| Crystal | Symmetry | Case | Functional | Remark | Equilibrium activation energy of diffusion as an interstitial, from its most stable site (Mo-rich) [eV] | Equilibrium activation energy of diffusion as an interstitial, from its most stable site (N-rich) [eV] |
|---|---|---|---|---|---|---|
| molybdenum mononitride | Pnma, #62 | silicon impurity atoms dissolved, rich limits set by the pure elements or spontaneous vacancies, ignoring other compounds | DFT (r2SCAN) | not checked against measurements; the perfect host can distort, which makes this less sure; this route is in doubt | 6.34 | 7.37 |